Computed values

[HSE06] Lu3Ni2Au (space group P4/mmm, no. 123): elastic stiffness constant C33 = 166.5 GPa, elastic stiffness constant C44 = 38.65 GPa, Poisson's ratio (Hill) = 0.313, longitudinal sound speed in the polycrystalline material = 3.539 km/s, transverse acoustic velocity vT in polycrystalline form = 1.846 km/s, θD from the mean sound velocity = 229.1 K
[PBEsol] ZrMo2N (space group P4/nmm, no. 129): elastic stiffness constant C33 = 482.0 GPa, elastic stiffness constant C44 = 91.67 GPa, Poisson's ratio (Hill) = 0.291, longitudinal sound speed in the polycrystalline material = 6.922 km/s, transverse acoustic velocity vT in polycrystalline form = 3.755 km/s, θD from the mean sound velocity = 521.4 K
[optB88-vdW] Ti2S2SeTe (space group P3m1, no. 156): elastic stiffness constant C33 = 43.85 GPa, elastic stiffness constant C44 = 12.03 GPa, Poisson's ratio (Hill) = 0.244
[rVV10] Zr2Sn2PtS10 (space group P-3m1, no. 164): elastic stiffness constant C33 = 38.05 GPa, elastic stiffness constant C44 = 11.09 GPa, Poisson's ratio (Hill) = 0.247